PBEsol predicts that orthorhombic zirconium niobium molybdenum nitride Zr₂NbMoN₄ (space group #25) has a formation energy per atom of -1.34 eV/atom.